- calcium-doped ZrO2 in the polar Pca2_1 phase, Ca on 6.25% of cation sites with compensating V_O on 3.12% of O sites, εxx = εyy = +2% referred to the polar phase's (001) plane, this phase's own lowest-energy orientation, one SQS realization, Zr30Ca2O62: r2SCAN+rVV10 effective number of nearest neighbors of Ca 6.6, mean interatomic distance from Ca to its bonded neighbors 2.366 Å, effective number of nearest neighbors of Zr 6.5, mean interatomic distance from Zr to its bonded neighbors 2.145 Å, effective number of nearest neighbors of O 3.3, mean interatomic distance from O to its bonded neighbors 2.151 Å